Computed values

Mn<sub>2</sub>NbO<sub>3</sub>(PO<sub>4</sub>) (#8) by r²SCAN+U -> 46 component of the elastic stiffness tensor in Voigt notation 2.6 GPa
C<sub>20</sub>H<sub>20</sub>N<sub>4</sub>O<sub>18</sub>Tb<sub>2</sub> (#2) by r²SCAN+rVV10 -> average net Bader charge per N atom -1.34 e, average net Bader charge per H atom 0.47 e, average net Bader charge per Tb atom 2.34 e, average net Bader charge per C atom 0.72 e, average net Bader charge per O atom -1.28 e
As<sub>2</sub>SO<sub>6</sub> (#18) by r²SCAN+rVV10 -> 11 component of the elastic stiffness tensor in Voigt notation 65.6 GPa, 12 component of the elastic stiffness tensor in Voigt notation 35.6 GPa, 13 component of the elastic stiffness tensor in Voigt notation 6.2 GPa, 22 component of the elastic stiffness tensor in Voigt notation 54.7 GPa, 23 component of the elastic stiffness tensor in Voigt notation 17.1 GPa, 33 component of the elastic stiffness tensor in Voigt notation 38.1 GPa
Rb<sub>4</sub>NpPu<sub>3</sub>O<sub>8</sub> (#166) by r2SCAN -> in-plane (ab) electron effective mass 10 m₀
TaVB<sub>3</sub> (#63) by r2SCAN -> DOS at E<sub>F</sub> 0.35 per eV per atom
KTlSr<sub>2</sub>Cl<sub>6</sub> (#146) by r²SCAN+rVV10 -> band center ε_3p − E<sub>VBM</sub> of occupied Cl states -1.44 eV
ScHf<sub>2</sub>TaCo<sub>8</sub> (#160) by r2SCAN -> V<sub>zz</sub> at the Sc nucleus 0.63 ×10²¹ V/m², EFG asymmetry (Sc) 0.00, magnitude of e²qQ/h at the Sc site 3.35 MHz, highest nuclear quadrupole resonance frequency of scandium 0.717 MHz, V<sub>zz</sub> at the Ta nucleus -5.36 ×10²¹ V/m², EFG asymmetry (Ta) 0.00
IrCu3 (R-3m) by r2SCAN -> density of states at the Fermi level with spin-orbit coupling 0.49 per eV per atom, cohesive energy including spin-orbit coupling 4.47 eV per atom
AgSb5 (Cmmm) by r²SCAN+rVV10 -> unscreened plasma frequency 7.63 eV, root-mean-square Fermi velocity 12.7 ×10⁵ m/s, ρλ 11.6 ×10⁻¹⁶ Ω m², lowest free-carrier plasma energy 7.40 eV, maximum plasma frequency 7.88 eV, product of bulk resistivity and mean free path (ρ<sub>0λ</sub>) along the optimal axis 10.9 ×10⁻¹⁶ Ω m²
CsAlTe<sub>2</sub> (#15) by r²SCAN+rVV10 -> m<sub>e</sub>* 0.72 m₀
ZrTaMo (#74) by r2SCAN -> occupation n_4d per Zr atom 2.9, centroid of the occupied Zr 4d PDOS (E<sub>F</sub> = 0) -1.25 eV, occupation n_5d per Ta atom 4.0, centroid of the occupied Ta 5d PDOS (E<sub>F</sub> = 0) -1.66 eV, occupation n_4d per Mo atom 5.4, centroid of the occupied Mo 4d PDOS (E<sub>F</sub> = 0) -1.82 eV
Ac(OH)<sub>3</sub> (#176) by r2SCAN -> closest O–H contact distance 0.96 Å, closest Ac–O contact distance 2.63 Å
Na<sub>2</sub>PuF<sub>8</sub> (#139) by r2SCAN -> electron DOS effective mass 15 m₀, conduction band effective density of states N<sub>c</sub> at 300 K 1.4e+21 per cm³, ΔE to next CB (same spin) 0.28 eV, exchange splitting between the conduction band minima of the two spin channels 1.47 eV, effective mass of holes 25 m₀, hole density-of-states effective mass 17 m₀
BaPd<sub>4</sub>Al<sub>8</sub> (#139) by r2SCAN -> real relative permittivity (n² − k²) at 633 nm -0.90, imaginary dielectric function ε<sub>2</sub>(633 nm) 19
Fe4Pt5Cu (P4/mmm) by r2SCAN -> occupation n_3d per Fe atom 6.5, centroid of the occupied Fe 3d PDOS (E<sub>F</sub> = 0) -3.34 eV, occupation n_5d per Pt atom 9.1, centroid of the occupied Pt 5d PDOS (E<sub>F</sub> = 0) -3.67 eV, occupation n_3d per Cu atom 9.7, centroid of the occupied Cu 3d PDOS (E<sub>F</sub> = 0) -2.38 eV
NiAu2GaO4 (P-3m1) by r²SCAN+U -> occupation n_4p per Ga atom 0.7, centroid of the occupied Ga 4p PDOS (E<sub>F</sub> = 0) -5.90 eV, occupation n_2p per O atom 5.0, centroid of the occupied O 2p PDOS (E<sub>F</sub> = 0) -4.60 eV